First-principles data

| Crystal | System | Method | Remark | (+1/0) charge transition level above the VBM of amorphous InGaZnO4 [eV] |
|---|---|---|---|---|
| oxygen vacancy near the a-SiO2/a-InGaZnO4 interface | distance from interface 2 into the amorphous InGaZnO4: 3.1 Å | r2SCAN meta-GGA | one site in one model; a metastable level in HSE06; the glass itself may hold the carrier; the same calculation in HSE06 missed its lab check | 1.42 |